Calculated properties

compound  symmetry  system  theory  remark  D(E) averaged from about 0.4 eV below to about 0.4 eV above EF [states/eV per atom]
Zr2O  #162  neutral O vacancy (V_O) (site 2 of 2), 27-atom cell  r2SCAN meta-GGA  doubtful: the average over energy may be far from the value at the Fermi level itself, and can even change the other way  0.470
AlCuPt  #164  -  HSE06 hybrid DFT  -  0.277